Computed values

| Compound | Symmetry | System | Functional | Remark | NQCC of ¹¹⁵In [MHz] | Spin density integrated over the atom's Voronoi cell [electrons] |
|---|---|---|---|---|---|---|
| bixbyite In2O3 | Ia-3 | Zn on In's site, charge 0, spin 1/2, on the In site with 6 O at a mean 2.19 Å, about C2 symmetry, nucleus: In with 6 O at 2.17 to 2.22 Å, 4.69 Å from the atom with the most spin, mean of 2 alike | r2SCAN on HSE06 geometries | a lower, rearranged state exists | 146 | 0.000 |
| GaInO$_{4}$Zn | P2/m | Ir-on-Ga substitution, Ga and Zn ordered in rows, charge +1, spin 1/2, about Cs symmetry, nucleus: In with 6 O at 2.16 to 2.23 Å, 5.0 Å from the atom with the most spin, mean of 2 alike | r2SCAN on HSE06 geometries | - | 178 | 0.000 |